Computed values

amorphous Ga-Zn oxide (Ga:Zn = 1:5), O atom (neighbours Ga at 1.88 Å (which has 4 O), Zn at 1.95 Å (4 O), Zn at 1.99 Å (4 O), Zn at 2.24 Å (5 O); 2.49 Å from the defect) at an O vacancy with one H 2.4 Å away (charge -1; as H on metal; the missing O was bonded to 4 Zn; the metals nearest to the vacant site are Zn at 1.6 Å, Zn at 1.6 Å, Zn at 1.8 Å, Zn at 2.3 Å and Zn at 3.2 Å) | HSE06 ΔSCF on r²SCAN geometries (remark: not checked against measurements; a learned potential made the glass; the structure isn't a minimum in HSE06; it may ionize in a larger cell; metals trap two of the electrons, and in HSE06 such forms are almost never as stable as charge +1; without the cell's charged background, about 0.2 eV higher per unit of positive charge) | O 1s core-level binding energy shift relative to the O average in the defect-free film: 0.15 eV
amorphous Ga-Zn oxide (Ga:Zn = 1:2), random atom, defect-free | LAK ΔSCF on r²SCAN geometries (remark: not checked against measurements; a learned potential made the glass) | average O 1s binding energy shift of the 6 O atoms coordinated by 4 Zn, with respect to the O average in the defect-free film: -0.12 eV | average Zn 2p chemical shift from the mean zinc binding energy in the defect-free film (14 sites): 0.11 eV | lowest of 14 site-resolved zinc 2p binding-energy shifts, with the zinc mean in the defect-free film taken as zero: -0.58 eV | XPS binding-energy shift of Zn 2p from the zinc average in the defect-free film (highest value among 14 sites): 0.58 eV | Zn 2p binding energy shift scatter (1σ, 14 sites): 0.28 eV | average Zn 2p binding energy shift of the 9 Zn atoms coordinated by 4 O, with respect to the Zn average in the defect-free film: 0.08 eV
amorphous Al2O3 between Mo(110) electrodes with 6.2 more O per nm², O atom (bonded to 2 Al at 1.72 to 1.86 Å and 1 La at 2.29 Å; bonded to the added La; 3.5 Å into the amorphous Al2O3 from the electrode's outer plane) at La on Al's site (2.4 Å into the amorphous Al2O3 from the electrode's outer plane) in a stack | PBEsol ΔSCF on r²SCAN geometries (remark: atoms' shifts narrowly missed their lab check; one small model of the interface; the stack has a lower, rebuilt form; the shift's zero is unsure by a few tenths of an eV) | ΔBE(O 1s) vs. the defect-free a-Al$_{2}$O$_{3}$ average at 3–5.5 Å from the metal: -1.14 eV | O 1s initial-state BE shift relative to the average for atoms between 3 and 5.5 Å from the metal in pristine amorphous Al$_{2}$O$_{3}$: -0.84 eV | final-state (screening) contribution to the O 1s binding-energy shift with respect to the mean peak position 3–5.5 Å from the metal in amorphous Al$_{2}$O$_{3}$ without the defect: -0.30 eV
clean W(110), O atom (bonded to H, and to 3 W of the surface) of intact adsorbed OH, 0.88 nm⁻² coverage | r²SCAN ΔSCF on r²SCAN+rVV10 geometries (remark: not checked against measurements) | work-function-corrected O 1s binding energy shift vs. O with 2 bonded H neighbours in H$_{2}$O vapour (Φ of the adsorbate-free surface added): -2.27 eV | initial-state O 1s binding energy shift (vs. O bound to 2 H in gaseous H$_{2}$O, work function of the adsorbate-free surface added): 2.68 eV | final-state (FS) term of the O 1s CLS (ref. O bound to 2 H in H$_{2}$O gas, adsorbate-free surface WF added): -4.95 eV
non-crystalline In–Ga–Zn oxide with [In]:[Ga]:[Zn] = 10:1:1, O atom (neighbours Zn at 2.06 Å (which has 5 O), In at 2.10 Å (5 O), In at 2.17 Å (6 O), In at 2.19 Å (6 O)), no defects, quench #5 | LAK ΔSCF on r²SCAN geometries (remark: not checked against measurements; a learned potential made the glass) | O 1s core-level binding energy shift relative to the O average in the defect-free film: -0.10 eV
non-crystalline In–Ga–Zn oxide with [In]:[Ga]:[Zn] = 1:3:2, O atom (of a hydroxyl; neighbours Ga at 1.88 Å (which has 5 O), In at 2.59 Å (6 O); H at 0.968 Å; 0.97 Å from the defect) at interstitial H (charge +1; as a hydroxyl; nearest metals Ga at 2.4 Å, Zn at 2.6 Å, In at 3.0 Å, Ga at 3.1 Å and Zn at 3.3 Å) | r²SCAN ΔSCF (remark: a learned potential made the glass; without the cell's charged background, about 0.2 eV higher per unit of positive charge) | O 1s core-level binding energy shift relative to the O average in the defect-free film: 1.07 eV
non-crystalline In–Ga–Zn oxide with [In]:[Ga]:[Zn] = 4:2:3, O atom (neighbours Ga at 1.93 Å (which has 5 O), In at 2.12 Å (6 O), In at 2.27 Å (5 O), Zn at 2.31 Å (4 O); 2.5 Å from the defect) at an O vacancy with one H 2.8 Å away (charge -1; as H on metal; the missing O was bonded to 3 In; the metals nearest to the vacant site are In at 1.9 Å, In at 2.0 Å, In at 2.5 Å, In at 3.1 Å and In at 3.2 Å) | r²SCAN ΔSCF (remark: not checked against measurements; a learned potential made the glass; metals trap two of the electrons, and in HSE06 such forms are almost never as stable as charge +1; without the cell's charged background, about 0.2 eV higher per unit of positive charge) | O 1s core-level binding energy shift relative to the O average in the defect-free film: -0.50 eV
amorphous Ga2O3, O atom (neighbours Ga at 1.78 Å (which has 4 O), Ga at 1.86 Å (4 O), Ga at 2.10 Å (5 O); 2.37 Å from the defect) at an O vacancy holding one H (charge +1; as H on metal; the missing O was bonded to 3 Ga; nearest metals Ga at 1.9 Å, Ga at 2.2 Å, Ga at 2.2 Å, Ga at 3.2 Å and Ga at 3.4 Å) | LAK ΔSCF on r²SCAN geometries (remark: not checked against measurements; a learned potential made the glass; without the cell's charged background, about 0.2 eV higher per unit of positive charge) | O 1s core-level binding energy shift relative to the O average in the defect-free film: 0.25 eV
hydroxylated anatase TiO$_{2}$(001) slab with 4.7 terminally bound OH per nm² of surface, O atom (bonded to C, and to Ti of the surface) of intact adsorbed MeCHO, 0.78 nm⁻² coverage | r²SCAN ΔSCF on r²SCAN+rVV10 geometries (remark: not checked against measurements; the real surface's full reconstruction is left out; at best metastable, as a reacted form is lower; less sure, as electrons probably drifted into a level that the hole pulls down) | core-level O 1s binding-energy shift (relative to O bonded to C in gaseous MeCHO): -0.10 eV | final-state (screening) part of the O 1s shift (relative to O bonded to C in gaseous MeCHO): -1.89 eV
fluorinated (001) surface of monoclinic HfO$_{2}$ with a bridging F coverage of 7.6 nm⁻², O atom (bonded to H and C, and to Hf of the surface; donating an H bond to O) of intact adsorbed iPrOH, 0.95 nm⁻² coverage | PBEsol ΔSCF on r²SCAN+rVV10 geometries (remark: not checked against measurements; one of several forms of this termination; the surface is metastable, as it has a lower form) | core-level O 1s binding-energy shift relative to O bonded to H and C in gaseous iPrOH: 0.29 eV
MIM structure with a monoclinic ZrO$_{2}$(010) dielectric, TiN(001) electrodes and 5.5 × 10¹⁴ cm⁻² of excess O, O atom (bonded to 2 Zr at 1.98 to 2.39 Å and 1 Ti at 1.99 Å; 2.7 Å from the defect's centre; 2.1 Å into the monoclinic ZrO2(010) from the electrode's outer plane) at Cl on N's site (in the electrode's outer plane) in a stack | PBEsol ΔSCF on r²SCAN geometries (remark: atoms' shifts narrowly missed their lab check; one small model of the interface; the shift's zero is unsure by a few tenths of an eV) | O 1s XPS chemical shift relative to the average binding energy 3–5.5 Å from the metal electrode in defect-free monoclinic ZrO$_{2}$(010): -0.70 eV | O 1s binding energy shift due to initial-state effects, taking as reference the mean line 3 to 5.5 Å from the metal in the defect-free monoclinic ZrO$_{2}$(010) film: -0.26 eV | final-state relaxation contribution to the O 1s binding energy shift relative to the average for atoms 3 to 5.5 Å from the metal in pristine monoclinic ZrO$_{2}$(010): -0.44 eV
bare (10$\bar{1}$0) facet of hexagonal wurtzite ZnO, O atom (in C9H21O3Ti; bonded to C and Ti, and to Zn of the surface; one of 2 alike) of the adsorbed product of the step Ti(OiPr)4 → Ti(OiPr)3* + OiPr*, 0.75 nm⁻² coverage | r²SCAN ΔSCF on r²SCAN+rVV10 geometries (remark: not checked against measurements; the product may have lower forms) | ΔE$_{B}$ O 1s vs. gas-phase Ti(OiPr)4 O bonded to C and Ti: 0.17 eV | initial-state part of the O 1s shift (relative to O bonded to C and Ti in gaseous Ti(OiPr)4): 1.36 eV | final-state (screening) part of the O 1s shift (relative to O bonded to C and Ti in gaseous Ti(OiPr)4): -1.19 eV
cubic Y$_{2}$O$_{3}$, Y-site vacancy neighboring a Si atom occupying an Y lattice site, charge -2, on the Y site with 6 O at 2.25 to 2.33 Å, atom: O with 1 Si at 1.64 Å and 2 Y at 2.43 to 2.46 Å, 1.6 Å from the defect | PBEsol ΔSCF on r²SCAN geometries (remark: such values missed their lab check) | ΔBE(O 1s) vs. defect-free bulk: -0.07 eV
rutile GeO$_{2}$, Si atom occupying a Ge lattice site neighboring a Si atom occupying a Ge lattice site, charge 0, atom: O with 2 Si at 1.81 to 1.88 Å and 1 Ge at 1.90 Å, 1.8 Å from the defect | PBEsol ΔSCF on r²SCAN geometries (remark: such values missed their lab check) | ΔBE(O 1s) vs. defect-free bulk: 0.05 eV
amorphous In-Ga oxide (In:Ga = 1:5), O atom (neighbours Ga at 1.86 Å (which has 4 O), Ga at 1.87 Å (4 O), Ga at 1.89 Å (4 O)), defect-free, quenched sample 5 | r²SCAN ΔSCF (remark: not checked against measurements; a learned potential made the glass) | O 1s core-level binding energy shift relative to the O average in the defect-free film: 0.58 eV
OH-terminated α-cristobalite SiO$_{2}$(101) bearing 4.9 single Si–OH groups per square nanometer, O atom (in C5H14OSbSeSi; bonded to C and Sb; accepting an H bond from O) of the adsorbed product of the step O-Sb(OEt)2* + Se(SiMe3)2 → O-Sb(OEt)(Se(SiMe3))* + SiMe3(OEt) (earlier: Sb(OEt)3 binds at O-H and loses OEt as EtOH), 0.61 nm⁻² coverage | HSE06 ΔSCF on r²SCAN+rVV10 geometries (remark: not checked against measurements; the product may have lower forms; less sure, as electrons probably drifted into a level that the hole pulls down) | core-level O 1s binding-energy shift (relative to O bonded to C and Sb in gaseous Sb(OEt)3): 0.17 eV